Calculated properties

Formula  Case  Theory  Remark  Result
a parallel bilayer of GaS sliding from AbbA BccB to AbbA CaaC stacking  at -2% biaxial strain, sites lettered from the bottom, anions in capitals  r2SCAN+rVV10  not checked against measurements; the shear stress is rough  peak interlayer shear stress 274 MPa
bilayer of GaSe-type GaInS2 (S-In-Ga-S from the bottom) on ZrS2 sliding from AbC AbbA to AbC BccB stacking  stacking written from the bottom layer up, anion sites capitalized, lattice mismatch fully accommodated by strain  r2SCAN+rVV10  not checked against measurements; the shear stress is rough  peak interlayer shear stress (out of AbC AbbA stacking) 333 MPa
WSSe bilayer sliding from AbA BcB to AbA CaC stacking, lower layer Se-W-S and upper layer S-W-Se from the bottom  out-of-plane pressure of 8 GPa, stacking labeled bottom to top, anions in uppercase  r2SCAN+rVV10  not checked against measurements  peak interlayer shear stress 1681 MPa; 2D elastic constant C11 of one layer 145.4 N/m; 2D elastic constant C12 of one layer 30.0 N/m